With RPBE on r2SCAN geometries, we obtain for Al in solid solution in HfN in Fm-3m, #225 (rich limits from the elemental reference phases or the onset of spontaneous vacancy formation, neglecting secondary compound phases) (remark: the same calculation in r2SCAN missed its lab check) a Hf-rich equilibrium activation enthalpy of diffusion via V_Hf, with its most stable site as the zero of energy of 4.45 eV, an equilibrium activation energy Q for diffusion via N vacancies in the Hf-rich limit, measured from its lowest-energy site of 5.69 eV, an equilibrium activation energy Q for diffusion via Hf vacancies in the N-rich limit, measured from its lowest-energy site of 3.68 eV and a N-rich equilibrium activation enthalpy of diffusion via V_N, with its most stable site as the zero of energy of 7.98 eV. With r2SCAN+rVV10, we obtain for the reaction O-H* + MoO2Cl2 → O-MoO2Cl* + HCl at a full inhibitor layer of pinacolborane (bound by HBpin + H* → BC6H12O2* + H2; 2.8 per nm²) on amorphous SiO2 with 4.1 OH/nm² (surface cell area 1.45 nm²) (remark: not checked against measurements; one patch of a glass that a learned potential made; the reference layer relaxed to a lower form; the slab has a lower form) an E_TS relative to the separated reactants of 1.14 eV, an activation barrier from the adsorbed state of 1.61 eV, a ΔE_r for forming the adsorbed products from the non-interacting reactants of 0.99 eV and an overall reaction energy, separated reactants to separated products of 0.96 eV. With ωB97M-V/SMD//B3LYP-D4 with no outer waters, we obtain for [Fe(C2H3O2)(H2O)5]⁺ in aqueous solution (octahedral, quintet, ligand bound by 1 carboxyl O; ligand, in any protonation state: acetate) an intrinsic atomic orbital partial charge on iron of 1.43 e, an intrinsic atomic orbital charge on the acetate ligand of -0.74 e, a mean IAO charge of the aqua ligands of 0.06 e, a most positive H atomic charge (IAO) of 0.433 e and a Fe atomic spin density of 3.79. With transition-state theory on r2SCAN+rVV10, we obtain for the reaction MoCl5 → MoCl4* + Cl* at a full inhibitor layer of trimethoxy(propyl)silane (bound by Si(nPr)(OMe)3 + H* → SiC5H13O2* + CH4O; 2.0 per nm²) on amorphous TiO2 with 4.1 OH/nm² (1.46 nm² supercell, gas pressure 10 Pa) (remark: not checked against measurements; from a constrained structure, not a true saddle; one patch of a glass that a learned potential made; the product can fall back, so it assumes a further step that takes 1 s; the true top may be higher; with estimated vibrations) a log10(r_net / s⁻¹) per site at 250 °C, competing reactions neglected of -0.7, a log10(r_net / s⁻¹) per site at 400 °C, competing reactions neglected of -3.7 and a log10(r_net / s⁻¹) per site at 550 °C, competing reactions neglected of -5.6.